DFT results

* Sc₂Sn₃Bi (space group I4₁/amd, tetragonal), zinc-on-tin substitution (next to 2 Bi, 6 Sc and 4 Sn), 1 of 12 replaced: HSE06 density of states within about 0.4 eV of the Fermi level 0.373 states/eV per atom